Compound	Symmetry	Case	Functional	Remark	Result
Ni2ZrMg	Amm2	-	DFT (PBEsol)	-	heat of formation -0.26 eV/atom
PdCo5(110) surface	P4/mmm	5.4 Å thin film	DFT (r2SCAN)	-	electron work function 4.58 eV
ordered Zr0.25Ti0.75N	I4/mmm	-	DFT-LDA	-	near-Fermi-level density of states (DOS, window half-width ≈ 0.2 eV) 0.418 states/eV per atom
ordered AgCl0.5Br0.5(010) surface	Fmm2	11.8 Å thin film	LAK	-	computed bandgap 2.25 eV
PdNi2Sn4	C2/m	(001) surface, 10.1 Å film	DFT-LDA	doubtful: it includes the strain energy of another functional's geometry	surface energy 1.31 J/m^2
In5Ge	-	slab model of the (010) surface, roughly 8 Å in thickness, outermost In sites occupied by Ga	DFT (PBEsol)	-	electron work function 4.21 eV
Ti4CuZn	-	(110) film, about 10 Å thick, with Ni for the outermost Cu	DFT (PBEsol)	doubtful: the cells may be in different spin or electronic states, so their differences needn't come from the stated change	electron work function 4.03 eV
AlY3N(110) surface	Cmcm	6.8 Å thin film	r2SCAN+SOC	-	near-Fermi-level density of states (DOS, window half-width ≈ 0.4 eV) 0.713 states/eV per atom
Co2PrSi2(100) surface	I4/mmm	3.9 Å thin film	DFT (r2SCAN)	doubtful: it includes the strain energy of another functional's geometry	surface energy 2.03 J/m^2
SnSrS3(11-20) surface	R-3	10.2 Å thin film	hybrid DFT (HSE06)	-	electron affinity χ 4.43 eV
CoMn2Ge	F-43m	Si_Ge, 1/8 substitution	DFT (r2SCAN)	doubtful: the run may have ended in a false, metastable or unconverged electronic or spin state	substitution energy -0.41 eV
AuLa	-	slab model of the (001) surface, roughly 9 Å in thickness, outermost Au sites occupied by Si	DFT (PBEsol)	-	average distance from each atom to its closest neighbor 2.974 Å; thickness between the outermost atoms 7.605 Å; distance from a substituted site to the nearest host atom in the film 2.848 Å
WTa4Se10	Cm	-	r2SCAN+D3(BJ)	-	heat of formation -0.87 eV/atom
La2Sr(10-11) surface	P-3m1	9.3 Å thin film	DFT (r2SCAN)	-	surface energy 0.62 J/m^2
TiSi3O8	P3	Si_i^{0}, relative to the pure elements, supercell of 36 atoms	SOGGA	doubtful: it includes the strain energy of another functional's geometry	energy of formation 3.25 eV
Zn4Si4Bi6SbP	P1	-	PET-OMat-S+D3(BJ) (machine-learned potential)	-	B0 49 GPa
CrHf2Si2(100) surface	P4/mbm	6.4 Å thin film	DFT (r2SCAN)	doubtful	electron work function 3.70 eV
MnCuSrSe3(010) surface	P21/m	3.9 Å thin film	DFT (PBEsol)	-	surface energy 0.35 J/m^2
Mg6Y4Si3Ge	P1	-	DFT (PBEsol)	-	computed bandgap 0.00 eV
Ag2SO3(001) surface	P21/c	14.1 Å thin film	rVV10	doubtful: it includes the strain energy of another functional's geometry	surface energy 0.49 J/m^2
CaSr2I6	C2/m	-	PET-MAD-S 1.6+D3(BJ) (machine-learned potential)	-	lowest ω_opt(Γ) (< 0 if imaginary) 15.03 cm^-1
Al3Zn2MgSb3Te3	Cm	-	DFT (PBEsol)	-	polycrystalline longitudinal sound velocity 4.165 km s⁻¹; aggregate shear-wave velocity VS 2.250 km s⁻¹; elastic-constant Debye temperature TD 242.0 K
Al2InP3	Cc	-	DFT (r2SCAN)	-	electron effective mass 0.33 m_0
Y4SnC2Bi	P-6m2	-	DFT (PBEsol)	-	near-Fermi-level density of states (DOS, window half-width ≈ 0.4 eV) 0.349 states/eV per atom
CrW8	I4/mmm	-	vdW-DF-cx	-	near-Fermi-level density of states (DOS, window half-width ≈ 0.2 eV) 0.500 states/eV per atom
MgB2	-	slab model of the (10-11) surface, roughly 11 Å in thickness, outermost Mg sites occupied by Au	hybrid DFT (HSE06)	-	electron work function 4.41 eV
AlKS2	C2	K_i^{0}, relative to the pure elements, supercell of 32 atoms	hybrid DFT (HSE06)	doubtful: it includes the strain energy of another functional's geometry	energy of formation 0.73 eV
PtAgCu2	I4/mmm	-	EAM (force field)	doubtful: it relaxed to a cell whose proportions differ from the given one's by over 8%	single-crystal elastic constant C44 78.06 GPa; polycrystalline Poisson's ratio ν (Hill average) 0.357; polycrystalline longitudinal sound velocity 3.911 km s⁻¹; aggregate shear-wave velocity VS 1.843 km s⁻¹; elastic-constant Debye temperature TD 259.2 K
MgH4O2I2	C2/m	Te substituting for I, 1 in 6	DFT (PBEsol)	-	substitution energy 2.56 eV
Al2Ni4TiSc	P4/mmm	Si_Al (14-fold site), 1/8 substitution	BEEF-vdW	-	near-Fermi-level density of states (DOS, window half-width ≈ 0.4 eV) 0.676 states/eV per atom
CuCo4Ru2	P3m1	-	DFT (PBEsol)	-	single-crystal elastic constant C13 134.8 GPa; single-crystal elastic constant C33 426.6 GPa; single-crystal elastic constant C44 94.57 GPa; largest local spin magnetic moment μ_spin 1.681 Bohr magnetons; polycrystalline Poisson's ratio ν (Hill average) 0.292
TiZrHfTe6	Cm	-	DFT-LDA	doubtful: it includes the strain energy of another functional's geometry	heat of formation -0.78 eV/atom